formula, symmetry, system, functional, result
cubic B4PN3, P-43m, -, PBE, mean electronic relative permittivity 6.098; long-wavelength refractive index (mean over directions) 2.469; birefringence (extraordinary less ordinary index) 0.000
monoclinic Pt3S2Se4, C2/m, "two-dimensional crystal, 1 layer", LDA, ionization potential 6.1 eV
trigonal ScAlP2, P3m1, "(11-20) surface plane, 8.0 Å film", PET-OMat-S (machine-learned potential), surface energy 0.7 J/m²
tetragonal ordered Sn0.5Si0.5O2, I-4, "(100) surface plane, 13.1 Å film", LDA, surface energy 0.9 J/m²